HSE predicts that orthorhombic ordered ScTa0.5Nb0.5O4 (#30) (at 16 GPa) has a calculated energy gap of 4.60 eV.